{"compound": "pristine Mo(110)", "system": "I atom (bonded to 3 Mo of the surface) of reacted EtI (split into C2H5 (on Mo) and I (on Mo)), adsorption density 0.89 nm⁻²", "method": "PBEsol ΔSCF on r2SCAN+rVV10 geometries", "remark": "not checked against measurements; other products may be lower", "core-level I 3d5/2 binding-energy shift (relative to I bonded to C in gaseous EtI, after adding the adsorbate-free surface's work function) [eV]": -1.46}
{"compound": "amorphous ZrO2 on amorphous Al2O3", "system": "interface #2", "method": "TASK", "remark": "one small model of the interface; the same calculation in HSE06 missed its lab check", "valence band offset, EV(a-ZrO2) − EV(a-Al2O3) [eV]": -0.50, "conduction band offset (CBO) of amorphous Al2O3 relative to amorphous ZrO2, positive if the Al2O3 CBM is higher [eV]": 1.94}
{"compound": "InGaZnO4 (amorphous)", "system": "In atom (with a share of the trapped electrons; neighbours O at 2.04, 2.19 and 2.22 Å; nearest metal Ga at 2.63 Å; 2.53 Å from the defect) at an O vacancy holding one H (charge -1; as H on metal; the missing O was bonded to 1 In and 3 Ga; nearest metals Ga at 2.0 Å, Ga at 2.2 Å, Ga at 2.5 Å, In at 2.5 Å and In at 2.9 Å)", "method": "DFT-r2SCAN", "remark": "such values missed their lab check, which had only other elements; a learned potential made the glass; metals trap two of the electrons, and in HSE06 such forms are almost never as stable as charge +1", "indium-115 quadrupolar coupling C_Q [MHz]": -338, "asymmetry ηQ of the quadrupole coupling tensor": 0.47}
{"compound": "gaseous RuOCl4", "system": "name: tetrachlorooxoruthenium", "method": "ωB97X-D3(BJ)", "r(Ru-O) [Å]": 1.591, "central atom–ligand distance d(Ru–Cl) [Å]": 2.234, "narrowest Cl–Ru–Cl angle [deg]": 84, "largest ∠Cl–Ru–Cl [deg]": 142, "angle Cl-Ru-O [deg]": 109}
{"compound": "c-[CCCH(O)CHCH]* → CCHCHCH(C)O* on Ru(10-11)", "method": "optB88-vdW//rev-vdW-DF2", "remark": "not checked against measurements", "reaction energy with each species adsorbed separately [eV]": -0.73}
{"compound": "an isolated pair of neutral O and Re atoms", "system": "lowest electronic state found, the interaction energy over the bare nuclei's repulsion", "method": "scalar-relativistic r2SCAN", "remark": "not checked against measurements", "V(r)/[Z₁Z₂e²/(4πε₀r)] at a separation of 0.5 Å": 0.0509, "V(r)/[Z₁Z₂e²/(4πε₀r)] at a separation of 0.6 Å": 0.0332, "V(r)/[Z₁Z₂e²/(4πε₀r)] at a separation of 0.7 Å": 0.0212}
{"compound": "a-In-Sb-O with an In:Sb atomic ratio of 5:1", "method": "DD-RSH-CAM (Thomas-Fermi range)", "remark": "a learned potential made the glass; not checked against measurements; this method's gaps are too wide, to judge by measurements on In-Ga-Zn oxides; larger cells give narrower gaps", "calculated gap with band-tail states included [eV]": 3.46}
{"compound": "a free-standing (001) film of 6 cation layers cut from polar orthorhombic (Pca21) Hf0.5Zr0.5O2", "system": "polar axis c, Hf and Zr in alternate planes, with 1 NH3 taken up on each face per 26 Å² cell, faces named by its polarization as cut", "method": "r2SCAN+rVV10", "remark": "not checked against measurements; the film left that phase as it relaxed, and what it became depends on the search", "vertical distance from cation layer 1 to cation layer 2, counted from the surface with positive bound charge [Å]": 2.272, "vertical distance from cation layer 2 to cation layer 3, counted from the surface with positive bound charge [Å]": 2.837, "vertical distance from cation layer 3 to cation layer 4, counted from the surface with positive bound charge [Å]": 2.301, "vertical distance from cation layer 4 to cation layer 5, counted from the surface with positive bound charge [Å]": 2.838, "vertical distance from cation layer 5 to cation layer 6, counted from the surface with positive bound charge [Å]": 2.278}
{"compound": "polar orthorhombic (Pca21) Hf0.5Zr0.5O2 with Ga on 12.5% of the cation sites and compensating vacancies on 3.12% of the O sites", "system": "stress-free, single Hf14Zr14Ga4O62 special quasirandom structure, lowest-barrier path found without constraints for polarization reversal in 32 formula units", "method": "HSE06 on r2SCAN+rVV10 geometries", "remark": "not checked against measurements", "polarisation switching barrier [meV per formula unit]": 71.8}
{"compound": "sinoite (Si2N2O)", "system": "defect pair of H at an interstitial site and antisite N on the O sublattice (H_i–N_O), charge 0, atom: Si with 4 N at 1.71 to 1.73 Å, 1.7 Å from the defect", "method": "DFT-r2SCAN", "QTAIM atomic charge of Si in the ground state [e]": 3.09, "defect-induced change in the Bader charge on silicon [e]": -0.04}
{"compound": "amorphous phase of SrTiO3", "system": "reaction Sr-O + H2O → Sr-OH + H-O of one molecule with one Sr-O bond, for one 2.76 Å bond chosen for a low-energy transition state, attacked Sr bonded to 7 O, leaving O bonded to 2 Ti and 2 Sr at 93°, 95° and 135° to that bond", "method": "PBE0-D3(BJ) on r2SCAN+rVV10 geometries", "remark": "a learned potential made the glass", "calculated gamma-point energy gap of the simulation cell before exposure to the molecule [eV]": 5.50, "calculated Eg(Γ) of the cell in the reactant complex [eV]": 5.47}
{"compound": "amorphous indium zinc oxide with an atomic In:Zn ratio of 1:3", "system": "O atom (bonded to 4 Zn; to 1 In and 3 Zn without the defect; 3.00 Å from the defect) at an O vacancy (charge 0; the missing O was bonded to 1 In and 3 Zn; nearest metals In at 1.7 Å, Zn at 1.8 Å, Zn at 1.9 Å, Zn at 2.3 Å and Zn at 3.4 Å)", "method": "LAK on r2SCAN geometries", "remark": "such values missed their lab check; a learned potential made the glass", "¹⁷O quadrupole coupling constant (C_Q) [MHz]": -2.54}
{"compound": "rock-salt AlN co-doped with 16.7 at.% Zn and 16.7 at.% Hf (cation basis)", "system": "unstressed, disorder represented by a single Al32Zn8Hf8N48 quasirandom cell", "method": "DFT-PBEsol", "remark": "the same calculation in r2SCAN+rVV10 missed its lab check", "ΔE relative to wurtzite [meV per formula unit]": 177.4}
{"compound": "amorphous In-Ga-Zn-O (In:Ga:Zn = 1:1:2)", "system": "O atom (bonded to 1 In, 1 Ga and 1 Zn; 3.56 Å from the defect) at an O vacancy holding one H (charge -1; as H on metal; the missing O was bonded to 2 Ga and 1 Zn; nearest metals In at 1.8 Å, Zn at 2.1 Å, Ga at 2.7 Å, In at 3.0 Å and Ga at 3.1 Å)", "method": "HSE06 on r2SCAN geometries", "remark": "such values missed their lab check; a learned potential made the glass; it may ionize in a larger cell; metals trap two of the electrons, and in HSE06 such forms are almost never as stable as charge +1", "¹⁷O quadrupole coupling constant (C_Q) [MHz]": 4.93}
{"compound": "SiF4 adsorbed on the clean TiN(100) surface", "system": "associative (non-dissociative) adsorption at 0.86 nm⁻²", "method": "r2SCAN+rVV10", "surface preparation energy (distortion to the adsorption geometry) [eV]": 0.51, "E_def(adsorbate) [eV]": 4.01, "ΔE_int of the deformed adsorbate and slab [eV]": -6.33, "change in nonlocal dispersion energy on adsorption [eV]": -0.38, "ΔE_ZPE on adsorption [eV]": 0.02, "highest harmonic ν̃ of the adsorbate [cm⁻¹]": 898}
{"compound": "the reaction Al(CH3CH(CH2)CH3)2* + TiCl4* → Al(CH3CH(CH2)CH3)2Cl* + TiCl3* on Al-terminated Al3Ti(110)", "method": "rev-vdW-DF2", "remark": "this method missed its lab check; further bonds break past the saddle", "activation energy relative to the separately adsorbed reactants [eV]": 0.62}
{"compound": "gas-phase reaction W(C6H6)2 → W(C6H6) + C6H6", "method": "a collision-limit estimate on ωB97M(2)//PBE0-D3(BJ)", "remark": "not checked against measurements; far from the other functionals; a ground state's spin is unsure", "log10(k∞,max/s⁻¹) at 200 °C": -27.1, "log10(k∞,max/s⁻¹) at 300 °C": -18.9, "log10(k∞,max/s⁻¹) at 400 °C": -13.2}
{"compound": "the L12 Al3Sc(111) / 11 atomic planes of N-terminated rock-salt TiN(111) / L12 Al3Sc(111) junction", "system": "listed from the bottom up, matched at 1:4:1 surface cells, strained by up to 2.3%, close-packed rows parallel, the two leads aligned", "method": "DFT-r2SCAN", "remark": "this method missed its lab check; an idealized interface", "interfacial work of adhesion, TiN to upper Al3Sc [J/m²]": 4.55}
{"compound": "rhombohedral YOF", "space_group": "#166", "system": "Ru dopant on an Y site (Ru_Y)", "method": "DD-RSH-CAM", "remark": "a further charge may be stable", "highest stable charge q [e]": 3, "q_min (lowest stable charge state) [e]": -3}
{"compound": "amorphous gallium zinc oxide with an atomic Ga:Zn ratio of 1:2", "system": "Ga atom (bonded to 4 O at 1.82 to 1.88 Å) (the higher in coupling of 2 such), defect-free quenched configuration #2", "method": "LAK on r2SCAN geometries", "remark": "such values missed their lab check; a learned potential made the glass", "C_Q (e²qQ/h) of ⁷¹Ga [MHz]": 18.7}
{"compound": "amorphous In-Ga-Zn oxide (In:Ga:Zn = 1:3:2)", "system": "O atom (bonded to 3 Ga; 3.94 Å from the defect) at an O vacancy holding two H (charge +2; as one H on metal and a hydroxyl; the missing O was bonded to 1 Ga and 3 Zn; nearest metals Ga at 1.7 Å, Zn at 2.1 Å, Zn at 2.2 Å, Zn at 2.7 Å and Ga at 3.0 Å)", "method": "DFT-r2SCAN", "remark": "not checked against measurements; a learned potential made the glass; includes a lasting rearrangement of the glass; without the cell's charged background, about 0.2 eV higher per unit of positive charge; with the core hole its sign may differ", "ΔEB(O 1s, initial state) with respect to the pristine-film O average [eV]": 0.56, "initial-state ΔBE(O 1s) vs. the same atom without the defect [eV]": 0.13}
{"compound": "the reaction TiI4* + SiCl3* → TiI3* + SiCl3I* on Si-terminated TiSi(210) (axes b < c < a)", "method": "harmonic transition-state theory on r2SCAN+rVV10//rev-vdW-DF2", "remark": "the same calculation in rev-vdW-DF2 missed its lab check on barriers; close to its periodic image, so may depend on the cell's size; a lower path, on which other bonds change too, may exist; a much lower path may exist", "200 °C forward rate constant per site at unit coverages, log10(k/s⁻¹)": -12.8, "300 °C forward rate constant per site at unit coverages, log10(k/s⁻¹)": -8.3, "400 °C forward rate constant per site at unit coverages, log10(k/s⁻¹)": -5.1, "log10 of the site-normalized backward rate constant in s⁻¹ at unit coverages, 300 °C": 3.3}
{"compound": "gaseous Zn(iPr-amd)2", "system": "iPr-amd: N,N'-diisopropylacetamidinato", "method": "PBE0-D3(BJ)", "shortest Zn-N distance, centre to ligand [Å]": 2.020, "maximum Zn-N distance between the central atom and its ligands [Å]": 2.026, "IAO charge on the central Zn [e]": 1.40, "net Bader charge on the Zn center [e]": 1.20}
{"compound": "water molecule taken up intact or as two OH groups by an amorphous oxide of indium, gallium and zinc in the atomic ratio 3:1:2", "system": "at a site beside a void where it rests at charge 0 as two hydroxyls, with O bonded to Zn at 1.90 Å, Zn at 1.96 Å, and O bonded to Zn at 1.93 Å, Zn at 2.04 Å, Zn at 2.13 Å, Fermi level at the conduction band minimum, against water vapour", "method": "DFT-HSE06", "remark": "a learned potential made the glass; not checked against measurements, and a related check on crystals missed; without dispersion; one site in one model; includes a lasting rearrangement of the glass", "defect formation energy, q = 0 [eV]": -1.69}
{"compound": "CuAu-I ordered In0.5Ga0.5As", "system": "antisite As on the Ga sublattice (As_Ga), alloy with ordered site occupancies, energetically preferred defect structure taken separately for each charge", "method": "DFT-HSE06", "remark": "not checked against measurements", "lowest principal elastic dipole moment at charge +2 and EF = Ev (positive sign: defect expands the lattice) [eV]": 0.1, "median eigenvalue of Pij for q = +2 and EF = Ev (positive = lattice expansion) [eV]": 4.9, "elastic dipole tensor, max. principal value (q = +2, EF at VBM, > 0 for expansion) [eV]": 4.9}
{"compound": "β-Si3N4", "system": "Rh at an interstitial site (Rh_i), energetically preferred configuration in each charge state", "method": "DFT-HSE06", "remark": "the supercell may bias an open shell's anisotropy; it may have changed its form; not checked against measurements", "Fermi level above EV at which the stable charge state changes between +1 and 0, for the lowest-energy defect orientation at -1% strain under uniaxial stress along [100] [eV]": 3.055}
{"compound": "the gas-phase dissociation Ph → C6H4 (SMILES c1ccccc#1) + H", "system": "parent molecule: phenyl radical", "method": "ωB97M-V//ωB97X-D3(BJ)", "remark": "not checked against measurements", "energy required to break the bond at T = 0 K [eV]": 3.63}
{"compound": "hydrogenated a-SiCN containing 39 atom % H (Si36N22C28H54 supercell)", "system": "reaction Si-N + CH3OH → Si-OCH3 + H-N of one molecule with one Si-N bond, local geometry of one site picked for a low-energy final state: 1.79 Å bond from the attacked Si (4 N ligands) to the leaving N (bound to 3 Si, angles to the bond 112° and 127°)", "method": "PBE0-D3(BJ) on r2SCAN+rVV10 geometries", "remark": "the glass is a bond-switching model", "calculated gamma-point energy gap of the simulation cell before exposure to the molecule [eV]": 5.46, "calculated Eg(Γ) of the cell in the reactant complex [eV]": 5.49, "calculated Eg(Γ) at the transition state [eV]": 5.45, "calculated band gap Eg of the simulation cell (Γ point, product) [eV]": 5.52}
{"compound": "pristine Al(111)", "system": "intact adsorbed EtOH, adsorption density 0.91 nm⁻²", "method": "r2SCAN on r2SCAN+rVV10 geometries", "work function (WF) of the surface with the adsorbed species [eV]": 3.16}
{"compound": "gaseous SnH3Cl", "system": "name: chlorotrihydridotin", "method": "B2GP-PLYP-D3(BJ)//ωB97X-D3(BJ)", "remark": "not checked against measurements", "vertical ionisation energy (VIE) [eV]": 11.09, "adiabatic IP [eV]": 10.64, "AEA [eV]": 0.50, "vertical detachment energy (VDE) of the anion [eV]": 2.15}
{"compound": "perovskite BaTiO3 with 1 Mg for Ti and 2 Ta for Ti in 8 formula units", "system": "lowest arrangement found, stress-free, space group Cm, pseudocubic axes a ≤ b ≤ c", "method": "DFT-PBEsol", "remark": "not checked against measurements", "lattice parameter a [Å]": 4.017, "unit-cell dimension b [Å]": 4.024, "unit-cell dimension c [Å]": 4.024, "cell volume divided by the number of formula units [Å3]": 65.06, "mean angle subtended at a shared anion by adjacent octahedral cations [deg]": 174.8, "maximum angular distortion of the unit cell from 90° [deg]": 0.1}
{"compound": "Te–I pair (neutral atoms, isolated)", "system": "b = 0 trajectory on the lowest electronic state found, as a function of relative translational energy", "method": "scalar-relativistic Hartree-Fock", "remark": "not checked against measurements", "distance of closest approach at 1000 eV [Å]": 0.751, "distance of closest approach at 3000 eV [Å]": 0.537}